Simulation summary

1. R-3m Bi2Te3(0001) on R-3m KBiS2(10-11): r2SCAN+rVV10 work of interfacial separation 0.21 J/m^2, minimum interfacial distance 3.33 angstrom, interfacial dipole energy 0.28 eV